Simulation summary

Formula; Space group; System; Method; Result
GaInCr2O8; P-3m1; -; SevenNet-l3i5 (machine-learned potential); mean atomic volume 16 Å^3/atom
Ni2AgAl3; P3m1; -; DFT (r2SCAN); bulk elastic modulus 129 GPa
monoclinic Pt3Si; -; -1% biaxial strain in the (100) plane; DFT-PBEsol; calculated Eg 0.0 eV
ScPd2Sb; Fm-3m; -; r²SCAN+SOC; mean atomic volume 18 Å^3/atom
ordered Cd0.2Zn0.8S0.4Se0.6; Imm2; -; DFT (r2SCAN); "a-axis length 3.974 angstrom; lattice constant b 3.991 angstrom; unit-cell edge length c 28.41 angstrom; density ρ 4.974 g/cc; average nearest-neighbor distance 2.413 angstrom"
Cd5Pb2Se7; R3m; -; hybrid DFT (HSE06); calculated Eg 1.5 eV
TiNiAgAl; F-43m; -; WC; calculated Eg 0.0 eV
NaLaNb2O6; P4/mmm; -; MS2; calculated Eg 0.0 eV